First-principles data

| compound | space group | case | theory | remark | result |
|---|---|---|---|---|---|
| (100) tetragonal VCs2F4 surface | I4/mmm | t_film = 8.5 Å | DFT-PBEsol | not the ground state | net spin moment 0.4 μB per atom |
| (11-20) trigonal ordered In0.25Al0.75P0.25As0.75 surface | P3m1 | t_film = 4.0 Å | r2SCAN+D3(BJ) | - | E_vac − E_VBM 5.9 eV |
| monoclinic Ru4Y2BCP2 | C2/m | - | r2SCAN+SOC | - | N(E) within ~0.4 eV of E_F 0.421 states/eV per atom; mixing enthalpy with respect to Cmcm YRu2CP and Cmcm YRu2BP -1.479 meV atom⁻¹ |
| monoclinic Ni4MnSi5Ge | Cm | - | DFT-PBEsol | - | net spin moment 0.3 μB per atom |
| monoclinic PdPtTe2Se2 | P2_1/c | P_Se defect, 1 of 8 replaced | r2SCAN+rVV10 | - | cell parameter a 6.375 Å; unit cell dimension b 6.370 Å; c-axis lattice parameter 6.427 Å; ⟨d⟩ from the doped site to its 3 NNs 2.448 Å; change in cell volume per atom -0.743 % |
| (10-10) rhombohedral LuNaO2 surface | R-3m | t_film = 5.7 Å | DFT-PBEsol | - | γ_surf 2.0 J/m2 |
| monoclinic Pd3RuGe4 | Pm | - | vdW-DF-cx | - | N(E) within ~0.4 eV of E_F 0.335 states/eV per atom |
| (10-11) trigonal Zr3Hf2N4 surface | P-3m1 | t_film = 8.2 Å | r2SCAN+SOC | - | calculated VBM–CBM gap 0.0 eV |
| Mg4SnSb | P4/mmm | (101) surface, 11.8 Å film | BEEF-vdW | - | calculated VBM–CBM gap 0.0 eV |
| rhombohedral SnRaF6 | R-3 | He_i⁰ defect, calculated in a cell of 24 atoms | r2SCAN+D3(BJ) | doubtful: the cell isn't fully relaxed | calculated largest energy gap near the Fermi level 6.387 eV; calculated energy of the lowest unoccupied state relative to the highest occupied state 6.387 eV |
| TaMo4Si3 | C2/c | neutral Si vacancy (next to 8 Mo and 2 Ta), 32-atom cell | DFT-r2SCAN | - | N(E) within ~0.4 eV of E_F 0.592 states/eV per atom |
| InGa5Te4S2 | Cm | - | HISS | - | calculated VBM–CBM gap 1.8 eV |
| trigonal WLi2F6 | P-31m | V_Li⁰ defect, pure-element reservoirs, 27-atom supercell | DFT-PBEsol | - | energy of formation 1.8 eV |
| (101) tetragonal RuCeAsO surface | P4/nmm | t_film = 7.2 Å | PBEsol+SOC | - | electron work function 2.9 eV |
| niobium disulphide | - | Se_S defect in a sheet, 1 of 24 replaced | DFT-r2SCAN | - | cell parameter a 3.414 Å; vertical height h between the lowest and highest atoms 3.402 Å; ⟨d⟩ from the doped site to its 3 NNs 2.573 Å; relative change in area per atom 1.147 % |
| monoclinic Sn4Zn2Sr3 | C2/m | - | DFT-r2SCAN | - | calculated VBM–CBM gap 0.0 eV |
| trigonal Zn2Cu2Eu3P4 | P-3m1 | V_Eu⁰ defect (next to 3 Cu, 6 P and 3 Zn), calculated in a cell of 33 atoms | DFT-PBEsol | - | N(E) within ~0.4 eV of E_F 1.817 states/eV per atom; DOS spin polarization near E_F 96.94 %; total spin moment m_s of the cell 54.16 μB; highest spin moment of any atom 6.679 μB |
| (10-10) hexagonal Al3IrRu2Sc3 surface | P-62m | t_film = 11.7 Å | DFT-PBEsol | - | electron work function 3.5 eV |
| (10-10) trigonal NaKCsP surface | P-3m1 | t_film = 9.0 Å | HLE16 | - | calculated VBM–CBM gap 0.5 eV |
| hexagonal WSSe | P-6m2 | Br_S defect, 1 of 8 replaced | rev-vdW-DF2 | - | substitution energy 1.9 eV |
| Rh4NiZn | - | (100) film, about 13 Å thick (on the ordered crystal's own axes), with Co for the outermost Ni | DFT-r2SCAN | - | N(E) within ~0.2 eV of E_F 1.143 states/eV per atom; DOS spin polarization near E_F 6.05 %; highest spin moment of any atom 2.229 μB |
| BaTlAs | P3m1 | - | DFT-PBEsol | - | θ_D from the mean sound velocity 159.2 K |
| In3Ga3N4As2 | P3m1 | - | DFT-r2SCAN | - | cell parameter a 3.585 Å; c-axis lattice parameter 18.30 Å |
| orthorhombic AlPd5Sc2 | Pbam | La_Sc defect, 1 of 8 replaced | DFT-r2SCAN | - | substitution energy 1.1 eV |